An H atom (of a hydroxyl; nearest O at 0.964 and 2.24 Å; its O has Zn at 1.94 Å (which has 4 O), Ga at 2.02 Å (5 O)) at interstitial H (charge -1; as a hydroxyl; nearest metals Zn at 2.4 Å, Zn at 2.4 Å, Ga at 2.5 Å, In at 2.9 Å and Ga at 2.9 Å) in low-density non-crystalline InGaZnO4 (mass density 5.53 g/cm³) was studied in r²SCAN (remark: such values missed their lab check, which had only other elements; a learned potential made the glass; metals trap two of the electrons, and in HSE06 such forms are almost never as stable as charge +1; includes a lasting rearrangement of the glass), where its ²H NMR quadrupolar coupling parameter C_Q equals 0.307 MHz and its EFG asymmetry parameter η equals 0.06.